Simulation summary

GGA-PBEsol gives KCuSe [No. 129] (remark: doubtful: the gap is so narrow that the bands may be inverted) an electron effective mass of 0.09 m_e. r²SCAN predicts that Ba2ZnAl [Imm2] (-0.75% biaxial strain in the (100) plane) (remark: doubtful: the k-mesh, or the interpolation on it, may be too coarse) has a shortest distance from Zn to its first shell of neighbours of 2.562 Å, a longest distance from Zn to its first shell of neighbours of 2.562 Å and a strain normal to the (100) plane of 0.373 %.